Calculated properties

bare Cu(111), ordered monolayer of the amine C4H11N (R-NH2 → RNH2*, R = butyl) / rev-vdW-DF2 (remark: this kind of calculation missed its lab check; at one density or more, not every molecule is bonded to the surface) / packing density with the lowest energy per molecule among 3.64, 4.55 and 5.21: 3.64 molecules/nm²
bare α-Al2O3(0001), ordered monolayer of the phosphonic acid C2H7O3P (R-PO(OH)2 → RPO3H* + H*, R = ethyl, H* on a surface anion) / optB88-vdW on rev-vdW-DF2 geometries (remark: this kind of calculation missed its lab check; at one density or more, protons moved, so the layer isn't quite the equation's product; at one density or more, includes a rearrangement of the surface) / packing density with the lowest energy per molecule among 2.56, 3.41 and 5.11: 2.56 molecules/nm²
pristine (1̄11) facet of monoclinic-phase HfO₂, ordered monolayer of the amine C10H6F17N (R-NH2 → RNH2*, R = 1H,1H,2H,2H-perfluorodecyl) / rev-vdW-DF2 (remark: this kind of calculation missed its lab check) / optimal packing density in terms of energy per molecule, comparing 2.29 and 3.44: 2.29 molecules/nm²
bare Cu2O(111), ordered monolayer of the carboxylic acid C7H6O2 (R-COOH → RCOO* + H*, R = phenyl, H* on a surface anion) / optB88-vdW on rev-vdW-DF2 geometries (remark: this kind of calculation missed its lab check; a non-stoichiometric surface may be more stable; at one density or more, not every molecule is bonded to the surface; at one density or more, protons moved, so the layer isn't quite the equation's product; at one density or more, includes a rearrangement of the surface) / optimal packing density in terms of energy per molecule, comparing 3.23 and 4.84: 3.23 molecules/nm²